First-principles data

RbOs$_3$O$_9$ (space group P6/mmm); r2SCAN; shortest Os–O distance: 1.86 Å; shortest Rb–O distance: 3.21 Å
Bi$_3$CeS$_6$ (space group #11); r2SCAN+rVV10; shortest Bi–S distance: 2.65 Å; shortest Ce–S distance: 2.90 Å
SnNb$_2$F$_{11}$ (space group Ibam); r2SCAN; shortest Nb–F distance: 1.94 Å; shortest Sn–F distance: 2.46 Å
Rb$_2$NpI$_2$Cl$_4$ (space group I4/mmm); r2SCAN+U; shortest Np–Cl distance: 2.59 Å; shortest Np–I distance: 3.02 Å; shortest Rb–I distance: 3.86 Å
Cs$_4$CaSn$_3$Se$_9$ (space group R3); r2SCAN+rVV10; shortest Sn–Se distance: 2.49 Å; shortest Ca–Se distance: 2.97 Å; shortest Cs–Se distance: 3.66 Å
BaNiCu (space group P21/m); r2SCAN+rVV10; shortest Ni–Cu distance: 2.35 Å; shortest Ba–Ni distance: 2.92 Å
Ca$_3$MgAl (space group Cmcm); r2SCAN; shortest Ca–Al distance: 3.30 Å; shortest Ca–Mg distance: 3.30 Å
CuSnAs2 (space group I-42d); r2SCAN; shortest Cu–As distance: 2.36 Å; shortest Sn–As distance: 2.64 Å